formula, symmetry, case, theory, remark, result
4H-carborundum, -, "Cl_C-V_Si, 4H polytype, charge +2, spin 3/2, on the hexagonal site of Si and the quasi-cubic site of C, about Cs symmetry, nucleus: C with 4 Si at 1.88 to 1.89 Å, 2.91 Å from the atom with the most spin, mean of 4 alike", PBEsol on HSE06 geometries, a state with opposed spins is lower; the ground state is unsure, isotropic ¹³C hyperfine coupling constant 5.26 MHz; dipolar ¹³C hyperfine coupling constant T (A∥ = a_iso + 2T) 1.88 MHz; atomic spin population (Voronoi partitioning) 0.052 electrons
cubic C (carbon), "Fd-3m, cubic", "Cl_C defect, charge -2, spin 1/2, about Cs symmetry, nucleus: C with 4 C at 1.53 to 1.54 Å, 3.73 Å from the atom with the most spin, mean of 2 alike", r2SCAN on HSE06 geometries, in a test radical the isotropic part was over 25% off the all-electron value, isotropic ¹³C hyperfine coupling constant 18.8 MHz; dipolar ¹³C hyperfine coupling constant T (A∥ = a_iso + 2T) 1.17 MHz